Crystal & Symmetry & System & Method & Calculated smallest direct gap [eV] \\
\hline
GeSiCSn (11-20) surface & R3m & 3.7 Å thin film & DFT-PBE & 0.972 \\
cubic RbBH4 (001) surface & F-43m & 7.0 Å thin film & PBE+D3 & 5.587 \\